SOGGA gives Cu2SiTe4 (I-42m) a DOS within ~0.2 eV of EF of 0.562 states/eV per atom.